Calculated properties

Task: estimate the r²SCAN+rVV10 result for Ba2 Ge1 S10 Sb4 (space group P4₂/mbc).
Answer: highest phonon frequency 402 cm-1, mean phonon frequency 176 cm-1, Debye temperature of the mean phonon frequency 337 K, widest phonon gap 53 cm-1, zero point energy 32.7 meV/atom and isochoric specific heat at 298 K 0.340 J/(g K)

Task: estimate the PBEsol + spin-orbit coupling result for Au3 In4 La1 (space group P4/mmm).
Answer: phonon energy below which half of the resistivity at 77 K lies 7.0 meV

Task: estimate the HSE06 + spin-orbit coupling result for holes in ordered AlAs₀.₅P₀.₅ (space group I4̄2d).
Answer: highest power factor over relaxation time (with a coefficient of at least 100 microvolt per K, 300 K) 14 ×10¹⁰ W/(m K² s)

Task: estimate the DFT (r2SCAN) result for mercury indium sulfide (space group Fd3̄m).
Answer: highest polar longitudinal frequency 316 cm-1